Simulation summary

amorphous InGaZnO4 of low density (5.24 g/cm³), O atom (bonded to 1 In and 2 Ga; 3.06 Å from the defect) at an O vacancy holding one H (charge +1; as H on metal; the missing O was bonded to 2 Ga and 1 Zn; nearest metals Ga at 1.8 Å, Ga at 2.1 Å, Zn at 2.7 Å, In at 3.6 Å and In at 3.9 Å) / r²SCAN (remark: such values missed their lab check; a learned potential made the glass) / quadrupole coupling C_Q of ¹⁷O -4.25 MHz / field-gradient asymmetry η 0.69